[r2SCAN+rVV10] Tl2Pt3SeS3 [P-1]: B_0 = 64 GPa
[PBE] LaMgAg [P-62m]: B_0 = 47 GPa
[r2SCAN] SrV2O6 [C2/m]: B_0 = 40 GPa
[PBE] KLiSe [P4/nmm]: B_0 = 24 GPa